Computed values

r2SCAN+rVV10 run on α-cristobalite SiO₂(101) with OSiMe3 and OH coverages of 2.4 and 2.4 nm⁻², C atom (in a molecule with no bond to the surface; bonded to 2 O and C) of intact adsorbed tBuCOOH, areal coverage of 0.61 per square nanometer (remark: one of several forms of this termination; at best metastable, as a reacted form is lower) finished: shortest bond length C-O = 1.22 Å, longest bond length C-O = 1.34 Å, bond length C-C = 1.52 Å, height above the adsorbate-free surface's top heavy atom = -0.3 Å
r2SCAN+rVV10 run on hydroxylated rutile SnO₂(110) (OH_t 4.7 nm⁻², OH_br 4.7 nm⁻²), C atom (in C2F3O2; bonded to 2 O and C) of the adsorbed product of the step OH* + CF3COOH → O2CCF3* + H2O, areal coverage of 0.78 per square nanometer (remark: the product may have lower forms) finished: shortest bond length C-O = 1.22 Å, longest bond length C-O = 1.28 Å, bond length C-C = 1.55 Å, height above the adsorbate-free surface's top heavy atom = 1.0 Å